DFT results

| crystal | space group | theory | net spin moment [μ_B/atom] |
|---|---|---|---|
| TlAgZn2As2S6 | #23 | r2SCAN meta-GGA | 0.00 |
| InGa2N3 (indium gallium nitride) | #36 | r²SCAN+rVV10 | 0.00 |
| LaTa3O6 | P63/mcm | HSE06 hybrid DFT | 0.00 |
| ordered Mg0.5Zn0.5Te | #115 | r²SCAN+rVV10 | 0.00 |